Simulation summary

Compound	Space group	System	Functional	Result
CsCl-type ruthenium monosilicide	-	Zn_Ru, 1 out of 16	BEEF-vdW	density of states N(E) averaged over approximately EF ± 0.4 eV 0.229 states/eV per atom
Mg3Sr4	-	(110) thin film, approximately 9 Å thick	SG4	density of states N(E) averaged over approximately EF ± 0.2 eV 0.909 states/eV per atom
CoNi4Cu	P4/mmm	(101) surface, 7.2 Å film	PBEsol	net magnetization 0.7 Bohr magnetons per atom
AgV4Te8	F-43m, #216	-	MACE-MPA-0 (machine-learned potential)	cell volume per atom 27 Å^3/atom